Calculated properties

[WC] PdNi (R-3m, No. 166), (0001) biaxial strain, ε = +1%: density of electronic states g(E) within roughly 0.2 eV on either side of the Fermi level = 1.578 states/eV per atom, Fermi-surface average of vF = 2.884 10⁵ m/s, spin polarisation of the electronic states near the Fermi level = -79.21 %, maximum site-projected spin moment = 0.820 μB, energy relative to the unstrained structure = 3.161 meV atom⁻¹, mean in-plane stress σ∥ (positive = tensile) = 4.185 GPa
[LAK] ZnAl2GeO6 (P-6m2, No. 187), pressure: 4.5 GPa: density of electronic states g(E) within roughly 0.2 eV on either side of the Fermi level = 0.072 states/eV per atom